Computed values

| Crystal | Case | Functional | Remark | Energy of the initial state relative to the neutral passivated site alone [eV] |
|---|---|---|---|---|
| germanium dangling bond back-bonded to three germanium atoms near the interface of HfO₂ with Ge(001) | 0.6 Å into the Ge from interface 1, the upper (001) face of Ge against HfO2, total charge 0, reaction: Ge-H → H in one of that atom's back bonds | HISS | one path at one site in one model; the bonds that change differ from those named; the reactants have a lower arrangement; not checked against measurements | 0.19 |